## SiO2 on Si(001) under 1.5% biaxial tension, Si atom (bonded to 3 Si at 2.36 to 2.49 Å; 2.1 Å from the defect's centre; 8.6 Å into the Si from the interface) at a Si vacancy (charge 0; 7.6 Å into the Si from the interface) in a stack
PBEsol ΔSCF on HSE06 geometries results
remark: atoms' shifts narrowly missed their lab check; one small model of the interface; the frozen core made Si's shifts 12% too large in test molecules
defect-induced shift in the Si 2p binding energy of the same atom: -0.04 eV
initial-state contribution to the Si 2p core-level shift relative to the same atom without the defect: 0.43 eV
final-state (screening) contribution to the Si 2p binding energy shift relative to the same atom in the defect-free structure: -0.47 eV